Fe1 Nd4 O1 S6 (P6_3mc) by r2SCAN (remark: 4f levels left out) -> theoretical VBM–CBM gap 0.75 eV
C1 S3 V3 (P2_1/m) by HSE06 -> theoretical VBM–CBM gap 0.17 eV
La2 O5 Zn2 (Pnma) by HSE06 -> theoretical VBM–CBM gap 3.40 eV
Ba1 P2 Ru2 (I4/mmm) by HSE06 -> theoretical VBM–CBM gap 0.00 eV
Bi1 I5 K2 O15 (Aem2) by r2SCAN -> theoretical VBM–CBM gap 3.45 eV
Br5 Mo1 O1 Rb2 (I4mm) by r2SCAN+U+rVV10 -> theoretical VBM–CBM gap 1.93 eV
Ac1 Mn1 O4 (I4_1/amd) by HSE06 -> theoretical VBM–CBM gap 3.03 eV
Y2CClF (P3m1) by HSE06 -> theoretical VBM–CBM gap 2.03 eV